First-principles data

Ag1 O2 Sm1 (R-3m, #166) was studied in DFT-HSE06 (remark: 4f levels left out), where its calculated band gap equals 3.9 eV.

Within DFT-HSE06, Mg1 Nb2 O8 Zr1 (P2, #3) is found to have a calculated band gap of 4.9 eV.

O7 Sc2 Sn2 (C2/m, #12) was studied in DFT-HSE06, where its calculated band gap equals 4.6 eV.

chalcopyrite ZnSiSb2 was studied in DFT-HSE06, where its calculated band gap equals 1.2 eV.

Ba6 S8 Zr1 (Fm-3m, #225) was studied in DFT-HSE06, where its calculated band gap equals 3.2 eV.

Ca2 Ni2 Rh1 (Immm, #71) was studied in DFT-r2SCAN, where its calculated band gap equals 0.0 eV.

Ca3 Ge3 Ni1 (C2/m, #12) was studied in DFT-r2SCAN, where its calculated band gap equals 0.0 eV.

Within DFT-HSE06, rock-salt YN (Fm-3m, #225) is found to have a calculated band gap of 1.1 eV. As measured, it has a band gap of 1.5 eV.